Calculated properties

Calculations on a cobalt-on-titanium substitution in anatase TiO2 [No. 141] (charge 0, spin 1/2, about C2v symmetry, nucleus: Ti with 6 O at 1.94 to 1.96 Å, 3.74 Å from the atom with the most spin, mean of 2 alike) with PBEsol on HSE06 geometries (remark: hardly checked against measurements for such a metal; a lower, rearranged state exists) yield an isotropic HFCC of titanium-47 of -2.44 MHz and a dipolar hyperfine constant T for ⁴⁷Ti (A∥ = a_iso + 2T) of -0.62 MHz.
Calculations on Mn on Ti's site in tetragonal SrTiO3 [I4/mcm] (charge -1, spin 2, about C1 symmetry, nucleus: Ti with 6 O at 1.80 to 2.05 Å, 3.89 Å from the atom with the most spin) with PBEsol on HSE06 geometries (remark: hardly checked against measurements for such a metal; some of the distortion may be the host's own) yield an isotropic HFCC of titanium-47 of -0.71 MHz and a dipolar hyperfine constant T for ⁴⁷Ti (A∥ = a_iso + 2T) of -0.28 MHz.
Calculations on a hydrogen interstitial defect neighboring a titanium-on-aluminum substitution in AlN (charge +1, spin 1/2, about Cs symmetry, nucleus: Ti with 4 N at 1.94 to 2.14 Å, part of the defect and with the most spin) with DD-PBE0 on HSE06 geometries (remark: transition-metal guests' couplings missed their lab check; this charge is never the stable one; much of the isotropic part may be the PAW potential's error; the orbital term is left out, and may be large) yield an isotropic HFCC of titanium-47 of 40.5 MHz.
Calculations on a titanium-on-silicon substitution neighboring silicon on the nitrogen site in beta-Si3N4 [No. 176] (charge +3, spin 1, on the N site with 3 Si at a mean 1.74 Å, about Cs symmetry, nucleus: Ti with 6 N at 2.47 to 2.61 Å and 3 Si at 2.71 to 2.80 Å, part of the defect and with the most spin) with HSE06 (remark: transition-metal guests' couplings missed their lab check; much of the isotropic part may be the PAW potential's error; the orbital term is left out, and may be large) yield an isotropic HFCC of titanium-47 of 26.2 MHz.